Simulation summary

| crystal | space group | system | theory | remark | result | lab value |
|---|---|---|---|---|---|---|
| Mg-In compound Mg8In | I4/mmm | neutral O interstitial, supercell size: 27 atoms, chemical potential limit: Mg-rich | HSE06 hybrid DFT | doubtful: it includes the strain energy of another functional's geometry | ΔE_f -3.85 eV | - |
| Pd-Al compound Pd5Al2 | C2/c | - | DFT (PBEsol) | - | θ_D from the mean sound velocity 282.7 K | - |
| ordered Cs0.25Rb0.75F2 | Immm | - | HSE06 hybrid DFT | - | calculated band gap 0.00 eV | - |
| Ag-Al compound Ag7Al3 | P1 | neutral Ag vacancy (site 5 of 7), calculated in a cell of 30 atoms | DFT (PBEsol) | - | density of states within about 0.4 eV of the Fermi energy 0.286 states/eV per atom | - |
| Sr3Rh2Zn | R-3c | neutral Zn vacancy, 24-atom cell | HSE06 hybrid DFT | - | density of states within about 0.4 eV of the Fermi energy 0.378 states/eV per atom | - |
| alpha-Ti | P63/mmc | Sr at a substitutional site, with 3.12% strontium | HSEsol | - | density of states within about 0.4 eV of the Fermi energy 0.682 states/eV per atom | - |
| Ba-Au-Bi compound BaAu3Bi3 | P63/m | - | DFT (PBEsol) | - | density of states within about 0.4 eV of the Fermi energy 0.383 states/eV per atom | - |
| ScSbSe2Te | P1 | neutral Sc vacancy (next to 3 Se and 3 Te), 40-atom cell, μ_i = μ_i(pure element) | PET-MAD-S 1.6+D3(BJ) (machine-learned potential) | - | ΔE_f 5.14 eV | - |
| ordered Sn0.4Ge0.2Si0.4 | C2/m | - | DFT (PBEsol) | - | mean atomic volume 25.8 Å³/atom | - |
| L12 TiPt3 | - | Cd substituting for Ti, 1 out of 8 | DFT (PBEsol) | doubtful | density of states within about 0.4 eV of the Fermi energy 0.439 states/eV per atom | - |
| La2Co2BC3 | P1 | - | DFT (PBEsol) | doubtful: the average over energy may be far from the value at the Fermi level itself, and can even change the other way | density of states within about 0.4 eV of the Fermi energy 0.516 states/eV per atom | - |
| CuAlO2 | Cmcm | - | r2SCAN meta-GGA | - | lattice parameter a 2.843 Å; b lattice parameter 4.924 Å; c-axis length 11.32 Å; ρ_calc 5.138 g/cc; ⟨d_NN⟩ 1.875 Å; average distance from Al to its 6 nearest neighbors 1.903 Å | CuAlO2 (rhombohedral, R-3m): density = 5.104 g/cm³ (X-ray) |